Calculated properties

the Si-O bond-breaking step in wet etching of SiO2 (modeled by the Si(OSiH3)(OH)2-OSiH3 cluster) by liquid water (associative reaction in pure water with 3 more waters included explicitly) was studied in r2SCAN-D4/SMD//B3LYP-D4 (remark: this method missed its lab check), where its ΔG‡ at 25 °C (maximum rise in G from the reactants or any prior minimum) equals 77.9 kJ/mol and its log10 of the reaction rate per bond in 1/s from the Eyring equation for pure water at 25 °C equals -0.9.
the breaking of the Si-Si bond by OH⁻ in aqueous solution (silicon below its native oxide modeled as the cluster Si(OSiH3)(SiH3)2-SiH3) (associative pathway, 3 additional explicit waters, etchant concentration 1 mol/L) was studied in r2SCAN-D4/SMD//B3LYP-D4 (remark: this method missed its lab check; rough, as its top isn't a saddle), where its ΔG‡ at 25 °C (maximum rise in G from the reactants or any prior minimum) equals 36.7 kJ/mol and its log10 of the reaction rate per bond in 1/s from the Eyring equation at 25 °C with 1 M etchant equals 6.4.
Within PBE0-D3(BJ)/SMD//B3LYP-D4, the aqueous-phase reaction of H2O with Si(SiH3)2(OH)-SiH3 (Si cluster model) that breaks the Si-Si bond (associative reaction in pure water with 6 more waters included explicitly) (remark: this method missed its lab check) is found to have a ΔG‡ at 25 °C (maximum rise in G from the reactants or any prior minimum) of 87.7 kJ/mol and a log10 of the reaction rate per bond in 1/s from the Eyring equation for pure water at 25 °C of -2.6.
Within ωB97M-V/SMD//B3LYP-D4, the aqueous cleavage of the B-N bond of B(OH)2-NHBH2 (a cluster model of boron nitride) by OH⁻ (3 further explicit waters, etchant at 1 mol/L, associative path) (remark: this method missed its lab check) is found to have a ΔG‡ at 25 °C (maximum rise in G from the reactants or any prior minimum) of 82.0 kJ/mol, a log10 of the reaction rate per bond in 1/s from the Eyring equation at 25 °C with 1 M etchant of -1.6 and a log_10 of the per-bond second-order Eyring rate constant (M⁻¹ s⁻¹) at 25 °C in the dilute limit of -0.5.
Within r2SCAN-D4/SMD//B3LYP-D4, the H3PO4-assisted Si(NH2)(OH)2-NHSiH3 + H2O reaction (aqueous Si–N cleavage, silicon nitride cluster model) (associative pathway, 3 additional explicit waters, etchant concentration 1 mol/L) (remark: this method missed its lab check; probably overstates the barrier, as another protonated group would leave first; ωB97M-V's Si-N barriers are far below those from measured etch rates) is found to have a Δ‡G at 25 °C (greatest increase from the reactants or any preceding local minimum, counting those off the path) of 43.9 kJ/mol and a log10 of the reaction rate per bond in 1/s from the Eyring equation at 25 °C with 1 M etchant of 5.1.
the silicon nitride wet-etch step in which aqueous HF with acetic acid breaks the Si-N bond of the model cluster Si(NHSiH3)2F-NHSiH3 (reactants plus 3 explicit H2O, preformed etchant complex conc. 1 M, associative mechanism) was studied in ωB97M-V/C-PCM//B3LYP-D4 (remark: this method missed its lab check; ωB97M-V's Si-N barriers are far below those from measured etch rates), where its ΔG‡ at 25 °C (maximum rise in G from the reactants or any prior minimum) equals 58.7 kJ/mol and its per-bond log10 TST rate (rate in s⁻¹) for 1 M preassociated etchant at T = 25 °C equals 2.5.
the aqueous cleavage of the Si-Si bond of Si(OH)-Si under the dimer of a nine-atom cage cut from Si(100) and capped with H (a cluster model of silicon) by water (+3 explicit H2O, pure H2O, direct, no adduct) was studied in ωB97M-V/SMD//B3LYP-D4 (remark: this method missed its lab check), where its ΔG‡ at 25 °C (maximum rise in G from the reactants or any prior minimum) equals 90.7 kJ/mol and its log10 of the reaction rate per bond in 1/s from the Eyring equation for pure water at 25 °C equals -3.1.
Within ωB97M-V/SMD//B3LYP-D4, the aqueous oxidation of the Si-H bond of Si(OSiH3)(SiH3)(OH)-H (a cluster model of silicon with oxygen) by H2O2 (explicit solvation by 3 extra waters, 1 molar etchant, oxidation in more than one elementary step) (remark: this method missed its lab check) is found to have a ΔG‡ at 25 °C (maximum rise in G from the reactants or any prior minimum) of 119.0 kJ/mol, a log10 of the reaction rate per bond in 1/s from the Eyring equation at 25 °C with 1 M etchant of -8.1 and a log_10 of the per-bond second-order Eyring rate constant (M⁻¹ s⁻¹) at 25 °C in the dilute limit of -8.1.